DFT results

aqueous oxidation of the Si-H bond of Si(SiH3)(CH3)(OH)-H (a cluster model of silicon with carbon) by H2O2, 3 additional H2O treated explicitly, etchant at 1 mol dm⁻³, oxidation in one elementary step as an alternative to the lowest route found
functional: LC-ωPBE-D3(BJ)/SMD//B3LYP-D4
remark: this method missed its lab check
Gibbs free energy of activation ΔG‡ at 25 °C for the greatest climb from the reactants or any previously reached minimum: 186.4 kJ mol⁻¹

free-standing rutile (P42/mnm) TiO$_{2}$(101) slab with 6 cation layers, uncovered surfaces
functional: r2SCAN+rVV10
remark: not checked against measurements
effective coordination number in cation layer 1 from the surface, averaged over both faces: 4.3
effective coordination number in cation layer 2 from the surface, averaged over both faces: 5.8
effective coordination number in cation layer 3 from the surface, averaged over both faces: 5.9

wurtzite AlN with B on 6.25% of the cation sites, stress-free, one quasi-random Al45B3N48 cell, uniform polarization reversal through the layered hexagonal structure
functional: r2SCAN+rVV10
half of the polarisation reversal 2P_s along the c-axis: 138.2 μC cm⁻²
average relative displacement of anions and cations on polarization reversal: 1.169 Å
effective charge per anion over the polarisation reversal path: -2.97 e

gas-phase fragmentation of GaI⁺ to I⁺ and neutral Ga
functional: ωB97M-V//ωB97X-D3(BJ)
remark: not checked against measurements; the ion may have a lower form
energy change on dissociation at 0 K: 4.59 eV